Calculated properties

We ran r²SCAN+rVV10 on Ti(OiPr)4 adsorbed on Mo(110), with half a layer of O in threefold hollows (2×1) (coverage 0.55 per nm², intact) (remark: at best metastable, as a reacted form is lower in r2SCAN+rVV10) and found that its sum of the net atomic Bader charges over the adsorbate is 0.08 e and its adsorbate-induced work function change is -1.12 eV. When C2H5-precovered Ru(0001) (5.9 C2H5 per nm²) with adsorbed O2 (cell cross-section 1.02 nm^2) is calculated with rev-vdW-DF2 (remark: an adsorbed state may be short-lived), the Bader net charge Q_ads is -0.99 e, the change in work function due to adsorption is 0.46 eV and the highest adsorbate normal-mode frequency (harmonic approximation) is 578 cm^-1.